Compound & Symmetry & Theory & Remark & Result & experimental value \\
\hline
orthorhombic CaVO3 & Pnma & r²SCAN+U & - & density 4.28 g/cm³; energy above competing phases -2 meV/atom & density = 4.291 g/cm³ (perovskite type, X-ray cell volume) \\
Pd5AuSn2 & P4/mmm, tetragonal & r2SCAN & - & magnetic moment 0.0 μB/atom & - \\
Pt2FeAl & I4/mmm & r2SCAN & - & density 13.78 g/cm³; energy above competing phases 44 meV/atom; cohesive energy 5.58 eV/atom; states at Fermi level 0.40 per eV per atom & - \\
LaRhGe2(131) surface & Cmcm, orthorhombic & r2SCAN & on (131), nearest to Rh & barrier to splitting gaseous H2 in r2SCAN 0.06 eV & - \\
CaFe2WSb(PO4)6 & P1 & r²SCAN+U & - & volume 13 Å³/atom & - \\
Tb6Zr6N11 & P-31m, trigonal & r2SCAN & - & volume 14 Å³/atom & - \\
ZrTe2 & Fd-3m, cubic & r²SCAN+D4 & - & bulk modulus 33 GPa & - \\
LaSiO3F & P-62c, hexagonal & r2SCAN & - & hole self-trapping energy 0.83 eV; depth of the self-trapped hole's level 2.19 eV & - \\